PBEsol gives the band of the symmetric C-H stretch of CH2 bonded to C and Si (mixed with the symmetric C-H stretch of CH2 bonded to two C; one mode per cell) at the reacting site after the step O-H* + Si(nPr)Cl3 → O-Si(nPr)Cl2* + HCl on amorphous SiO2 with 4.1 OH per nm² (1.5 nm² cell) (remark: not checked against measurements; one small patch, and a learned potential made the glass; the product may have lower forms; rough, from few k-points) an in-plane IR intensity per cell (x + y) of 2.9 km/mol.